First-principles data

According to RPBE, a neutral silicon monovacancy (V_Si) (10-fold site) in TiCoGe2Si2 (No. 160) (24-atom simulation cell, with respect to the elemental phases) (remark: doubtful: it includes the strain energy of another functional's geometry) has a defect formation energy of 1.55 eV.
At the MACE-MPA-0 (machine-learned potential) level, a neutral silver monovacancy (V_Ag) in Cu3AgBr4 (No. 111) (32-atom supercell, -2% in-plane biaxial strain, (001)-oriented in the ordered crystal's frame, pure-element reservoirs) shows a defect formation energy of -0.61 eV.
According to SevenNet-l3i5 (machine-learned potential), a neutral niobium monovacancy (v_Nb) (site 2 of 2) in Nb4VS8 (No. 194) (26-atom simulation cell, with respect to the elemental phases) has a defect formation energy of 4.95 eV.
At the AM05 level, a neutral phosphorus self-interstitial (P_i) in α-CdP2 (24-atom simulation cell, Cd-rich chemical potentials) (remark: doubtful: it includes the strain energy of another functional's geometry) shows a defect formation energy of 2.01 eV.
According to SevenNet-0 (machine-learned potential), a neutral In-on-Ga antisite (site 3 of 4) in InGa4AlN6 (P3m1) (36-atom cell, from the pure elements) has a defect formation energy of 1.36 eV.
According to r2SCAN, a neutral H interstitial in SiGe (P1) (36-atom cell, Ge-rich) (remark: doubtful: it includes the strain energy of another functional's geometry) has a defect formation energy of 1.41 eV.
According to PET-OMat-S (machine-learned potential), a neutral silver monovacancy (V_Ag) (site 1 of 2) in Ag3In (No. 65) (+0.5% biaxial (110) strain, 32-atom supercell, In-rich conditions) has a defect formation energy of 0.29 eV.
At the PBEsol level, a neutral interstitial hydrogen atom (H_i) in TiSiC2 (No. 186) (32-atom simulation cell, with respect to the elemental phases) (remark: doubtful: it includes the strain energy of another functional's geometry) shows a defect formation energy of 0.36 eV.